Calculated properties

Task: estimate the DFT-PBE result for LuCu5S4 [P21/m].
Answer: V/N 17.4 Å^3/atom

Q: What does r2SCAN+rVV10 give for Tc2Cu2La2Ba2O11 [P4/mmm]?
A: The ρ_calc is 7.05 g/cc, the ΔE vs. competing phases is 14 meV/atom, the cohesive energy (E_coh) is 5.92 eV atom⁻¹ and the DOS(E_F) is 0.12 per eV per atom.

Q: What does DFT-PBE give for TaTi2B6 [R-3m]?
A: The V/N is 8.8 Å^3/atom.

Q: What does r2SCAN+U give for NaCoCrF6 [R3]?
A: The ΔE_f is -2.81 eV atom⁻¹.

Task: estimate the DFT-r2SCAN result for AlMo2C MAX phase.
Answer: ρ_calc 7.26 g/cc, cohesive energy (E_coh) 5.79 eV atom⁻¹ and DOS(E_F) 0.43 per eV per atom

Task: estimate the DFT-r2SCAN result for LiSeO3F [P1].
Answer: ρ_calc 2.38 g/cc, ΔE vs. competing phases 76 meV/atom and cohesive energy (E_coh) 3.59 eV atom⁻¹

Q: What does r2SCAN+U give for FeCoLa2O6 [C2/m]?
A: The ρ_calc is 6.84 g/cc.

Task: estimate the DFT-r2SCAN result for SrCa2WO6 [R3].
Answer: ΔE_f -3.03 eV atom⁻¹

Q: What does DFT-PBE give for Zr3O4S2 [I4/mmm]?
A: The ΔE_f is -2.77 eV atom⁻¹.

Q: What does r2SCAN+rVV10 give for Tl5Br13 [F23]?
A: The ρ_calc is 4.86 g/cc, the ΔE vs. competing phases is 156 meV/atom and the cohesive energy (E_coh) is 2.19 eV atom⁻¹.

Q: What does DFT-HSE06 give for Ge2SbTe2 [R3m]?
A: The theoretical E_g^dir is 0.67 eV.

Q: What does DFT-r2SCAN give for defect chalcopyrite zinc indium telluride?
A: The V/N is 34.4 Å^3/atom.